DFT results

amorphous HfO2 on amorphous InGaZnO4, O vacancy (charge +2; 3.7 Å into the amorphous HfO2 from the interface; nearest its centre are O at 1.3 Å, Hf at 2.0 Å and O at 2.1 Å) in a stack
functional: PBEsol on HSE06 geometries
remark: atoms' shifts narrowly missed their lab check; one small model of the interface; includes a wider rearrangement of the stack
initial-state Hf 4f binding-energy shift caused by the defect (one atom 3.3 Å from the defect's centre): 0.36 eV
initial-state Hf 4f binding-energy shift caused by the defect (one atom 3.4 Å from the defect's centre): 0.36 eV
initial-state O 1s binding-energy shift caused by the defect (one atom 3.6 Å from the defect's centre): 0.21 eV
initial-state O 1s binding-energy shift caused by the defect (one atom 3.7 Å from the defect's centre): 0.21 eV